Calculated properties

When Li(Al)–Ti(Al) in aluminum nitride (AlN) (charge +1, spin 1, about C1 symmetry, nucleus: Al with 4 N at 1.87 to 1.89 Å, 1.89 Å from the atom with the most spin) is calculated with PBEsol on HSE06 geometries (remark: the ground state is unsure), the ²⁷Al quadrupolar coupling constant is 3.25 MHz and the atomic spin population (Voronoi partitioning) is 0.002 electrons.
When the point defect Tc(Al) in corundum (aluminum oxide) (charge +1, spin 3/2, about C3 symmetry, nucleus: Al with 6 O at 1.82 to 2.01 Å, 2.86 Å from the atom with the most spin, mean of 3 alike) is calculated with DD-PBE0 on HSE06 geometries, the ²⁷Al quadrupolar coupling constant is -2.61 MHz and the atomic spin population (Voronoi partitioning) is 0.003 electrons.
When Al(Zr)–W(Hf) in ordered Hf0.5Zr0.5O2 [#7] (polar orthorhombic phase, Hf and Zr in alternate (001) planes, charge -1, spin 1, about C1 symmetry, nucleus: Al with 6 O at 1.89 to 2.08 Å, part of the defect, 3.19 Å from the atom with the most spin) is calculated with PBEsol on HSE06 geometries, the ²⁷Al quadrupolar coupling constant is 2.51 MHz and the atomic spin population (Voronoi partitioning) is 0.006 electrons.
We ran r2SCAN on HSE06 geometries on Al(Si)–Y(Zr) in zircon-type ZrSiO4 (charge -1, spin 1/2, about Cs symmetry, nucleus: Al with 4 O at 1.70 to 1.80 Å, part of the defect, 1.8 Å from the atom with the most spin) (remark: the sign means little, as η is near 1) and found that its ²⁷Al quadrupolar coupling constant is -12.4 MHz.
When Al(Hf)–Zr(Hf) in monoclinic hafnia (charge 0, spin 1/2, about C1 symmetry, nucleus: Al with 6 O at 1.85 to 2.12 Å, part of the defect, 2.12 Å from the atom with the most spin) is calculated with PBEsol on HSE06 geometries (remark: a lower, rearranged state exists), the ²⁷Al quadrupolar coupling constant is 5.40 MHz and the atomic spin population (Voronoi partitioning) is -0.006 electrons.
When Al(La)–V(O) in A-lanthana (charge -1, spin 1/2, on the O site with 4 La at a mean 2.39 Å, about Cs symmetry, nucleus: Al with 3 O at 1.84 to 1.86 Å, part of the defect, 3.93 Å from the atom with the most spin) is calculated with PBEsol on HSE06 geometries, the ²⁷Al quadrupolar coupling constant is 7.52 MHz and the atomic spin population (Voronoi partitioning) is -0.005 electrons.
We ran r2SCAN on HSE06 geometries on the point defect Al(Y) in cubic yttria [#206] (charge +2, spin 1, on the Y site with 6 O at a mean 2.28 Å, about C2 symmetry, nucleus: Al with 4 O at 1.82 to 1.86 Å, part of the defect, 2.89 Å from the atom with the most spin) and found that its ²⁷Al quadrupolar coupling constant is -1.94 MHz and its atomic spin population (Voronoi partitioning) is -0.011 electrons.